Computed values

## non-crystalline SiO₂ on the (2̄01) plane of beta-phase Ga₂O₃, O atom (bonded to 2 Si at 1.62 Å with an angle of 165°; 5.5 Å from the defect's centre; 4.3 Å into the amorphous SiO2 from the interface) at an O vacancy (charge 0; 1.3 Å into the amorphous SiO2 from the interface) in a stack
HSE06 ΔSCF results
remark: atoms' shifts narrowly missed their lab check; one small model of the interface
defect-induced shift in the O 1s binding energy of the same atom: -0.24 eV

## amorphous In-Ga mixed oxide with a molar In-to-Ga ratio of 1:5, O atom (of those within 4 Å) whose 1s level changes most at an O vacancy (charge 0)
r²SCAN ΔSCF results
remark: not checked against measurements; a learned potential made the glass; some sites include a lasting rearrangement of the glass
O 1s ⟨ΔEb⟩ over 32 sites (zero at the mean O binding energy of the film without defects): -0.17 eV
O 1s core-level binding energy shift relative to the O average in the defect-free film (minimum over 32 sites): -1.40 eV
highest O 1s core-level shift among 32 sites, relative to the mean O 1s binding energy of the defect-free film: 1.00 eV
1σ spread of the O 1s core-level binding-energy shift over 32 sites: 0.59 eV
average O 1s binding energy shift of the 4 O atoms coordinated by 2 Ga, with respect to the O average in the defect-free film: -1.10 eV
average O 1s binding energy shift of the 15 O atoms coordinated by 3 Ga, with respect to the O average in the defect-free film: 0.14 eV

## SiO₂/4H-SiC stack with (0001) and (000-1) interfaces, O atom (bonded to 1 Si at 1.60 Å and 1 Sb at 2.01 Å with an angle of 112°; bonded to the added Sb; 2.9 Å into the amorphous SiO2 from the interface at the Si face (0001) of 4H-SiC) at a Si dangling bond (backed by three O) with Sb in place of the Si (charge 0; 4.8 Å into the amorphous SiO2 from the interface at the Si face (0001) of 4H-SiC) in a stack
HSE06 ΔSCF results
remark: atoms' shifts narrowly missed their lab check; one small model of the interface
O 1s BE shift (reference: mean peak position inside the amorphous SiO₂, defect absent): -1.20 eV

## hydroxylated α-cristobalite SiO₂(101) (single silanols, 4.9 OH/nm²), O atom (in C3H9O4Si; bonded to O and Si; accepting an H bond from O) of the adsorbed product of the step O-SiHMe(OEt)* + O3 → O-SiMe(OEt)(OOOH)* (earlier: SiHMe(OEt)2 binds at O-H and loses OEt as EtOH), coverage 0.61 per nm²
r²SCAN ΔSCF on r²SCAN+rVV10 geometries results
remark: not checked against measurements; the product may have lower forms; less sure, as electrons probably drifted into a level that the hole pulls down
O 1s core-level shift with respect to O bound to another O in gaseous O₃: -2.97 eV
core-hole relaxation part of ΔEB(O 1s) w.r.t. O bound to a neighbouring O in gas-phase O₃: -1.79 eV

## In₂O₃ (amorphous), O atom (of a hydroxyl; neighbours In at 2.27 Å (which has 5 O), In at 2.30 Å (4 O), In at 2.31 Å (5 O); H at 0.985 Å; 0.99 Å from the defect) at an O vacancy holding two H (charge +2; as one H on metal and a hydroxyl; the missing O was bonded to 3 In; nearest metals In at 2.2 Å, In at 2.3 Å, In at 2.4 Å, In at 3.2 Å and In at 3.2 Å)
r²SCAN ΔSCF results
remark: a learned potential made the glass; without the cell's charged background, about 0.2 eV higher per unit of positive charge
O 1s XPS binding energy shift vs. the mean over O atoms in the defect-free film: 1.57 eV

## amorphous InGaZnO_x (In/Ga/Zn molar ratio 3/1/1), O atom (neighbours Ga at 2.04 Å (which has 5 O), In at 2.14 Å (5 O), Zn at 2.18 Å (4 O), In at 2.29 Å (6 O); 2.96 Å from the defect) at an O vacancy (charge +2; the missing O was bonded to 4 In; nearest metals In at 2.2 Å, In at 2.6 Å, In at 2.7 Å, In at 3.1 Å and In at 3.6 Å)
HSE06 ΔSCF on r²SCAN geometries results
remark: not checked against measurements; a learned potential made the glass; without the cell's charged background, about 0.2 eV higher per unit of positive charge
O 1s XPS binding energy shift vs. the mean over O atoms in the defect-free film: 0.44 eV

## hydroxylated m-HfO₂(1̄11) slab with 2.3 singly coordinated and 2.3 bridge-bonded OH groups per nm² of surface, O atom (bonded to C, and to Hf of the surface; accepting an H bond from O) of intact adsorbed 2,2,6,6-tetramethyl-3,5-heptanedione (enol), coverage 0.57 per nm²
r²SCAN ΔSCF on r²SCAN+rVV10 geometries results
remark: not checked against measurements; at best metastable, as a reacted form is lower
core-level O 1s binding-energy shift (relative to O bonded to C in gaseous Hthd): 0.39 eV
initial-state part of the O 1s shift (relative to O bonded to C in gaseous Hthd): 1.54 eV
final-state (screening) part of the O 1s shift (relative to O bonded to C in gaseous Hthd): -1.15 eV

## amorphous InGaZnO_x (In/Ga/Zn molar ratio 3/2/1), O atom (neighbours Ga at 1.79 Å (which has 4 O), Zn at 1.99 Å (5 O), In at 2.17 Å (6 O); 3.92 Å from the defect) at an O vacancy (charge 0; the missing O was bonded to 2 In, 1 Ga and 1 Zn; nearest metals In at 1.7 Å, Ga at 1.8 Å, Zn at 2.2 Å, In at 2.4 Å and In at 3.4 Å)
LAK ΔSCF on r²SCAN geometries results
remark: not checked against measurements; a learned potential made the glass
O 1s XPS binding energy shift vs. the mean over O atoms in the defect-free film: -0.34 eV

## amorphous HfO₂ on an amorphous Al₂O₃ substrate, O atom (bonded to 4 Al at 1.81 to 2.04 Å; 4.4 Å from the defect's centre; 4.1 Å into the amorphous Al2O3 from the interface) at an O vacancy (charge +2; 3.1 Å into the amorphous Al2O3 from the interface) in a stack
HSE06 ΔSCF results
remark: atoms' shifts narrowly missed their lab check; one small model of the interface; atoms move off their sites; the defect has rebonded away from its first site
O 1s BE shift (reference: mean peak position inside the amorphous Al₂O₃, defect absent): 1.56 eV

## amorphous InGaZnO_x (In/Ga/Zn molar ratio 5/1/6), O atom (of a hydroxyl; neighbours Zn at 2.03 Å (which has 4 O), In at 2.28 Å (5 O), In at 2.28 Å (5 O); H at 0.986 Å; 0.99 Å from the defect) at an O vacancy holding two H (charge 0; as one H on metal and a hydroxyl; the missing O was bonded to 2 In and 1 Ga; nearest metals Ga at 1.9 Å, In at 2.3 Å, In at 2.5 Å, Zn at 3.2 Å and Zn at 3.8 Å)
LAK ΔSCF on r²SCAN geometries results
remark: a learned potential made the glass; it may ionize in a larger cell
O 1s XPS binding energy shift vs. the mean over O atoms in the defect-free film: 1.26 eV

## Si(100)-(2×1), with one OH and one H on each dimer, and every OH on the same side of the row, O atom (in a molecule with no bond to the surface; bonded to C; accepting an H bond from O) of intact adsorbed CF3COOH, coverage 0.85 per nm²
HSE06 ΔSCF on r²SCAN+rVV10 geometries results
remark: not checked against measurements; the surface is metastable, as it has a lower form; at best metastable, as a reacted form is lower; less sure, as electrons probably drifted into a level that the hole pulls down
O 1s XPS chemical shift referenced to the O atom bonded to C in the free CF₃COOH molecule: -2.08 eV

## m-HfO₂(001) on a-SiO₂, O atom (bonded to 4 Hf at 2.17 to 2.22 Å; 3.2 Å from the defect's centre; 2.6 Å into the monoclinic HfO2 from the interface) at an O vacancy (charge +1; spin moment 1 μB; 0.8 Å into the monoclinic HfO2 from the interface) in a stack
PBEsol ΔSCF on HSE06 geometries results
remark: atoms' shifts narrowly missed their lab check; one small model of the interface; the mean of any spin-split line
O 1s core-level shift relative to the mean binding energy inside the defect-free monoclinic HfO₂: 0.37 eV

## amorphous In-Zn mixed oxide with a molar In-to-Zn ratio of 2:1, O atom (neighbours Zn at 1.86 Å (which has 4 O), In at 2.09 Å (5 O), In at 2.09 Å (6 O)), defect-free, quenched sample 6
r²SCAN ΔSCF results
remark: not checked against measurements; a learned potential made the glass
O 1s XPS binding energy shift vs. the mean over O atoms in the defect-free film: -0.05 eV

## GeO2 on Ge(001) (model 2), O atom (bonded to 2 Ge at 1.73 to 1.78 Å with an angle of 125°; 3.7 Å from the defect's centre; 1.7 Å into the amorphous GeO2 from the interface) at a Ge dangling bond (backed by three Ge) (charge -1; 0.3 Å into the amorphous GeO2 from the interface) in a stack
PBEsol ΔSCF on HSE06 geometries results
remark: atoms' shifts narrowly missed their lab check; one small model of the interface
O 1s BE shift (reference: mean peak position inside the amorphous GeO₂, defect absent): -1.05 eV
initial-state component of the O 1s binding-energy shift, referenced to the average peak position inside the pristine a-GeO₂: -0.54 eV
O 1s binding energy shift arising from final-state effects, relative to the average line inside the amorphous GeO₂ in the absence of the defect: -0.51 eV

## rhombohedral LaAlO3 (R-3c), Sc on Al's site, charge 0, atom: O with 1 Al at 1.84 Å, 1 Sc at 2.03 Å and 4 La at 2.49 to 2.97 Å, 2.0 Å from the defect
r²SCAN ΔSCF results
remark: such values missed their lab check
O 1s XPS chemical shift relative to the defect-free host: -0.14 eV
initial-state O 1s binding-energy shift with respect to the pristine crystal: -0.02 eV
screening contribution to the O 1s binding-energy shift with respect to the pristine crystal: -0.12 eV

## amorphous Ga-Zn mixed oxide with a molar Ga-to-Zn ratio of 2:1, O atom (neighbours Ga at 1.79 Å (which has 4 O), Ga at 1.95 Å (4 O), Zn at 1.99 Å (4 O); 2.53 Å from the defect) at an O vacancy holding one H (charge -1; as H on metal; the missing O was bonded to 3 Ga; nearest metals Ga at 1.5 Å, Ga at 2.0 Å, Zn at 2.7 Å, Ga at 2.8 Å and Zn at 3.4 Å)
r²SCAN ΔSCF results
remark: not checked against measurements; a learned potential made the glass; metals trap two of the electrons; without the cell's charged background, about 0.2 eV higher per unit of positive charge
O 1s XPS binding energy shift vs. the mean over O atoms in the defect-free film: -0.72 eV